First-principles data

We ran harmonic transition-state theory on optB88-vdW//rev-vdW-DF2 on the reaction SiH4* → SiH3* + H* on Si-terminated tetragonal MoSi2(112) precovered with 7.3 O per nm² (1.24 nm² cell) (remark: the same calculation in rev-vdW-DF2 missed its lab check on clean surfaces' barriers; the layer has a lower arrangement that the search missed; the surface itself rearranges; counts from the reactant's rearranged layer; may include a further rebuilding of the surface) and found that its log10 of the reaction probability per collision from the gas (300 °C, if the layer doesn't block it) is -5.3.

When the reaction Cu(acac)2* → Cu(CH3C(O)CHC(CH2)O)(acac)* + H* on Al-terminated θ-CuAl2(001) precovered with 1.1 acac per nm² (1.83 nm² cell, acac: acetylacetonate) is calculated with harmonic transition-state theory on rev-vdW-DF2 (remark: this method missed its lab check on clean surfaces' barriers; may be too fast, as any rise to the separated fragments isn't counted), the log10 of the reaction probability per collision from the gas (300 °C, if the layer doesn't block it) is 0.0.

When the reaction Mo(CH2CHCH2)Cp(CO)2* → Mo(CH2CHCH)Cp(CO)2* + H* on Mo(110) precovered with 4.6 H per nm² (1.75 nm² cell) is calculated with harmonic transition-state theory on RPBE//rev-vdW-DF2 (remark: may be too fast, as any rise to the separated fragments isn't counted), the log10 of the reaction probability per collision from the gas (300 °C, if the layer doesn't block it) is 0.0.

When the splitting of adsorbed O₂ into 2 adsorbed oxygen atoms on the rhodium (111) surface carrying 3.0 CH₂CHCH₂ species per square nanometer (slab cell with a surface area of 1.01 nm²) is calculated with harmonic transition-state theory on RPBE//rev-vdW-DF2 (remark: any barrier to entering the layer is left out), the log10 of the reaction probability per collision from the gas (300 °C, if the layer doesn't block it) is 0.0.

We ran harmonic transition-state theory on optB88-vdW//rev-vdW-DF2 on the reaction Ni(acac)2* → Ni(CH3C(O)CC(CH3)O)(acac)* + H* on Al/Ni-terminated NiAl(110) precovered with 21.9 Ni per nm² (1.64 nm² cell, acac: acetylacetonate) (remark: the same calculation in rev-vdW-DF2 missed its lab check on clean surfaces' barriers; the surface itself rearranges; the program warned about an electronic state; may be too fast, as any rise to the separated fragments isn't counted) and found that its log10 of the reaction probability per collision from the gas (300 °C) is 0.0.

When the surface dissociation step N₂(ad) → 2 N(ad) on iridium(211) with a pre-existing fluorine coverage of 11.0 atoms per nm² (slab cell with a surface area of 1.09 nm²) is calculated with harmonic transition-state theory on RPBE//rev-vdW-DF2 (remark: the barrier may be too high, as the path starts above the reactants' lowest state; the layer rearranges into a higher form than its reference, and a lower one may exist), the log10 of the reaction probability per collision from the gas (300 °C, if the layer doesn't block it) is -32.6.

We ran harmonic transition-state theory on r²SCAN+rVV10//rev-vdW-DF2 on the reaction RuCp2* → Ru(cyclo[CCHCHCHCH])(Cp)* + H* on Ru(0001) precovered with 7.5 NH per nm² (1.59 nm² cell) (remark: the same calculation in rev-vdW-DF2 missed its lab check on clean surfaces' barriers; any barrier to entering the layer is left out; may be too fast, as any rise to the separated fragments isn't counted) and found that its log10 of the reaction probability per collision from the gas (300 °C, if the layer doesn't block it) is 0.0.

We ran harmonic transition-state theory on RPBE//rev-vdW-DF2 on the decomposition of chemisorbed or physisorbed AlH₂Cl to surface-bound AlH₂ and Cl on Al/Ir-terminated IrAl(110) and found that its log10 of the reaction probability per collision from the gas (300 °C) is 0.0.

When the reaction SiI2* → SiI* + I* on Si-terminated C54-TiSi2(111) precovered with 17.6 Si per nm² (1.36 nm² cell) is calculated with harmonic transition-state theory on RPBE//rev-vdW-DF2 (remark: the layer has a lower arrangement that the search missed; the surface itself rearranges; the layer rearranges into a lower form than its reference; the search may have missed a lower arrangement of the layer), the log10 of the reaction probability per collision from the gas (300 °C) is 0.0.

We ran harmonic transition-state theory on r²SCAN+rVV10//rev-vdW-DF2 on the reaction Ni(iPr-amd)2* → Ni(CH3CH(CH3)NC(CH2)NCH(CH3)CH3)(iPr-amd)* + H* on Ni/Si-terminated NiSi(111) precovered with 2.6 Si per nm² (1.54 nm² cell, iPr-amd: N,N'-diisopropylacetamidinate) (remark: the same calculation in rev-vdW-DF2 missed its lab check on clean surfaces' barriers; may be too fast, as any rise to the separated fragments isn't counted) and found that its log10 of the reaction probability per collision from the gas (300 °C) is 0.0.

When the reaction NbH3Cp2* → NbH2Cp2* + H* on Si-terminated NbSi2(10-12) precovered with 4.9 I per nm² (slab cell with a surface area of 2.05 nm²) is calculated with harmonic transition-state theory on optB88-vdW//rev-vdW-DF2 (remark: the same calculation in rev-vdW-DF2 missed its lab check on clean surfaces' barriers; the barrier may be far too high, as the path may not begin at the reactant's lowest pose; the layer rearranges into a higher form than its reference, and a lower one may exist; may be too fast, as any rise to the separated fragments isn't counted), the log10 of the reaction probability per collision from the gas (300 °C, if the layer doesn't block it) is -11.7.

When the reaction Ru(EtCp)2* → Ru(cyclo[C(CHCH3)CHCHCHCH])(EtCp)* + H* on Al-terminated RuAl(100) is calculated with harmonic transition-state theory on RPBE//rev-vdW-DF2, the log10 of the reaction probability per collision from the gas (300 °C) is -20.0.